Calculations on an O atom (bonded to 1 Ga and 3 Zn; 3.38 Å from the defect) at interstitial H (charge -1; as a hydroxyl; nearest metals Ga at 2.3 Å, Zn at 2.4 Å, In at 2.6 Å, Zn at 2.9 Å and In at 3.0 Å) in amorphous InGaZnO4 with a low mass density of 4.75 g cm⁻³ with r²SCAN (remark: such values missed their lab check; a learned potential made the glass; metals trap two of the electrons, and in HSE06 such forms are almost never as stable as charge +1) yield a C_Q(¹⁷O) of -1.51 MHz and an EFG tensor asymmetry of 0.78.